First-principles data

With transition-state theory on optB88-vdW//r²SCAN+rVV10 (no better than guessing on published processes), we obtain for the initial uptake of tricarbonyl(1,3-cyclohexadiene)ruthenium after the inhibitor bis(dimethylamino)dimethylsilane (100 Pa; a layer with a one-molecule gap in each cell wherever it stays, which leaves SiOCH with none) on bare Cu(111) vs. methylated amorphous SiO₂ standing in for SiOCH, σ(Si-CH₃) = 2.8 nm⁻², σ(OH) = 1.4 nm⁻² (under 10 Pa of precursor) (remark: r2SCAN+rVV10 missed its lab check on sticking probabilities; first steps on ideal surfaces, not a film's selectivity; one patch of a glass that a learned potential made; the limits are for a further step that takes 1 s or no time; the slab may have a lower form; this approach missed its lab check on selectivity) a lower limit of log10 of the uptake rate on Cu(111) over that on SiOCH (150 °C) of 9.5, a lower limit of log10 of the uptake rate on Cu(111) over that on SiOCH (250 °C) of 5.8, a lower limit of log10 of the uptake rate on Cu(111) over that on SiOCH (350 °C) of 3.2, a upper limit of log10 of the uptake rate on Cu(111) over that on SiOCH (150 °C) of 13.3, a upper limit of log10 of the uptake rate on Cu(111) over that on SiOCH (250 °C) of 12.6 and a upper limit of log10 of the uptake rate on Cu(111) over that on SiOCH (350 °C) of 11.4.